First-principles data

amorphous In-Ga oxide (In:Ga = 1:1), Ga atom (bonded to 4 O and 1 H; to 5 O without the defect; 2.08 Å from the defect) at an O vacancy holding one H (charge +1; as H on metal; the missing O was bonded to 2 In and 2 Ga; nearest metals In at 2.2 Å, Ga at 2.4 Å, Ga at 2.4 Å, In at 2.8 Å and Ga at 3.4 Å)
functional: r2SCAN
remark: not checked against measurements; a learned potential made the glass; without the cell's charged background, about 0.2 eV higher per unit of positive charge; with the core hole its sign may differ
initial-state ΔBE(Ga 1s) vs. the Ga mean in the defect-free film: 0.29 eV
Ga 1s binding energy shift in the initial-state approximation, relative to the same atom without the defect: -0.02 eV

bare Ru(0001), surface Ru atom (bonded to 9 Ru, and to 2 C of the adsorbate; 0.1 Å above the adsorbate-free surface's top heavy atom) beside intact adsorbed hexafluorobutadiene, coverage 0.99 per nm²
functional: r2SCAN+rVV10
minimum bond distance r_min(Ru–Ru): 2.68 Å
longest Ru–Ru bond length: 2.76 Å
minimum substrate–adsorbate bond length d(Ru–C): 2.07 Å
longest Ru–C bond length to the adsorbate: 2.14 Å

InGaZnO₄ [P2/m], oxygen-site selenium (SeO), Ga and Zn ordered in rows, charge +3, spin 1/2, on the O site with 1 Ga and 3 In at a mean 2.15 Å, about C1 symmetry, nucleus: O with 1 Se at 1.84 Å, 1 Ga at 1.93 Å and 1 Zn at 2.11 Å, 1.84 Å from the atom with the most spin
functional: PBEsol on HSE06 geometries
remark: this charge is never the stable one
Fermi contact hyperfine coupling a_iso of ¹⁷O: -1.90 MHz
¹⁷O anisotropic hfi parameter (A∥ − a)/2: -7.99 MHz
C_Q(¹⁷O): -6.48 MHz
site spin magnetisation (Voronoi-cell integration): 0.044 electrons

gaseous TaBr2, name: tantalum dibromide
functional: ωB97X-D3(BJ)
remark: a ground state's spin is unsure
vibrational wavenumber in the harmonic approximation (mode 1 out of 4, lowest first): 16 cm^-1
vibrational wavenumber in the harmonic approximation (mode 2 out of 4, lowest first): 17 cm^-1
vibrational wavenumber in the harmonic approximation (mode 3 out of 4, lowest first): 238 cm^-1
vibrational wavenumber in the harmonic approximation (mode 4 out of 4, lowest first): 293 cm^-1

near-surface diffusion of atomic N into the Rh(110) slab, 1.6 N atoms/nm², from the lowest-energy site within 2.15 Å below the surface to the lowest-energy site at a depth of 2.15–4.3 Å
functional: RPBE on rescaled rev-vdW-DF2 geometries
remark: run without spin, though it may be magnetic
overall activation energy (no ZPE): 2.14 eV

(101̄1)-oriented, silicon-terminated hexagonal MoSi₂ with an atomic phosphorus overlayer, slab area 1.07 × 10⁻¹⁴ cm² per cell
functional: rev-vdW-DF2
remark: not checked against measurements; the surface itself rearranges; at best metastable in rev-vdW-DF2; lies above a mixture of thinner and denser layers in rev-vdW-DF2
E_form per adsorbate (mean, 15.9 nm⁻², reference states PH₃(g), H₂(g)): -0.33 eV

bare Si(100) slab with p(2×2) dimer buckling, surface Si atom (bonded to 3 Si, and to Si of the adsorbate; 0.3 Å below the adsorbate-free surface's top heavy atom; one of 2 alike) beside intact adsorbed SiF2, θ = 0.85 nm⁻²
functional: r2SCAN+rVV10
minimum bond distance r_min(Si–Si): 2.36 Å
longest Si–Si bond length: 2.45 Å
bond length from surface Si to adsorbate Si: 2.39 Å

Hf₂Ni₂Sn [P4/mbm], r2SCAN-optimized geometry
functional: r2SCAN with spin–orbit coupling + Boltzmann transport with a constant mean free path
remark: not checked against measurements
transverse Lorentz-force magnetoresistance Δρ/ρ (mean over three axes, B × MFP = 100 T nm): 1.3 %
transverse Lorentz-force magnetoresistance Δρ/ρ (mean over three axes, B × MFP = 1000 T nm): 40 %
longitudinal Lorentz-force magnetoresistance Δρ/ρ_0 (three-axis mean, B × mean free path = 100 T nm): 0.73 %
longitudinal Lorentz-force magnetoresistance Δρ/ρ_0 (three-axis mean, B × mean free path = 1000 T nm): 16 %

beryllium-doped cubic rocksalt Al₀.₇₅Sc₀.₂₅N (12.5% of cation sites) with a compensating nitrogen deficiency of 4.17% of the N sites, zero stress, one Al₃₀Sc₁₂Be₆N₄₆ special quasirandom structure (SQS)
functional: HSE06 on r2SCAN+rVV10 geometries
remark: not checked against measurements
valence band offset relative to the wurtzite phase (anion-aligned): 0.68 eV
lowest unoccupied level relative to that of the wurtzite phase, aligned at the anions: 0.18 eV

bare W(110), reaction HfCl4 → HfCl3* + Cl* at a full inhibitor layer of (dimethylamino)trimethylsilane (bound by SiMe3(NMe2) → SiC5H14N* + ½ H2; 2.0 per nm²), 1.48 nm² cell, gas at 10 Pa
functional: transition-state theory on rev-vdW-DF2//r2SCAN+rVV10
remark: not checked against measurements; from a constrained structure, not a true saddle; the inhibitors move aside, over an unknown barrier; the product can fall back, so it assumes a further step that takes 1 s; the rate leaves out the wait in a deeper state, so may be far too fast; the top may be a constrained point on the way into the layer; with estimated vibrations
log10 of the net rate per site in s⁻¹ at 150 °C, ignoring competing reactions: -3.5
log10 of the net rate per site in s⁻¹ at 250 °C, ignoring competing reactions: -3.0
log10 of the net rate per site in s⁻¹ at 350 °C, ignoring competing reactions: -4.0

adlayer of dmap on Ni(111), 1.32 nm² cell, dmap: 1-dimethylamino-2-propoxide
functional: r2SCAN+rVV10//rev-vdW-DF2
remark: not checked against measurements; a forced packing, past saturation
average formation energy ΔE_form per adsorbed species at 4.5 adsorbates/nm², with gaseous CH₄, H₂O, NH₃ and H₂ as references: 4.52 eV

gas-phase dissociative electron attachment e⁻ + GaCl2(Me-amd) → GaCl(Me-amd)⁻ + Cl, Me-amd: N,N'-dimethylacetamidinato
functional: B2GP-PLYP-D3(BJ)//ωB97X-D3(BJ)
remark: not checked against measurements
thermochemical threshold at 0 K: 2.76 eV

4H-SiC [P6₃mc], oxygen-aluminum pair (Oᵢ–Al(Si)), 4H polytype, charge 0, spin 1/2, on the quasi-cubic site of Si, about Cs symmetry, nucleus: O with 1 C at 1.37 Å, 1 Si at 1.67 Å and 1 Al at 1.86 Å, part of the defect, 1.37 Å from the atom with the most spin
functional: HSE06
Fermi contact hyperfine coupling a_iso of ¹⁷O: -17.7 MHz
¹⁷O anisotropic hfi parameter (A∥ − a)/2: -14.8 MHz
C_Q(¹⁷O): 8.15 MHz
η_EFG: 0.79
site spin magnetisation (Voronoi-cell integration): 0.081 electrons
local s-channel spin population (PAW-sphere projection): 0.002 electrons

dissociation of adsorbed TiCl into adsorbed Ti and adsorbed Cl on the Si-terminated (111) surface of C54 TiSi₂
functional: optB88-vdW//rev-vdW-DF2
remark: the same calculation in rev-vdW-DF2 missed its lab check
activation energy from the adsorbed reactant: 1.29 eV

H-decorated O vacancy near the interface of amorphous SiO₂ on amorphous InGaZnO₄, z = 0.8 Å into amorphous InGaZnO₄, with z = 0 at interface 1
functional: r2SCAN
remark: one site in one model; a lower structure may be missing; the passivant doesn't stay bonded at the defect; binding against interstitial H probably comes from the glass's unlike sites, not an attraction; includes a wider rearrangement of the stack; not checked against measurements
H binding energy relative to interstitial H 4.1 Å into a-SiO₂, positive if bound, E_F at midgap of a-InGaZnO₄: 1.16 eV

Ir/Ir(111), single adatom at a B-type step with alternating Ir and Mg edge atoms
functional: RPBE
remark: the same calculation in r2SCAN+rVV10 missed its lab check on metal adatoms; the adatom is metastable, as it's lower once it enters or rearranges the surface; the added element's arrangement is assumed
E_ads at the step foot (vs. free atom, negative = bound): -5.636 eV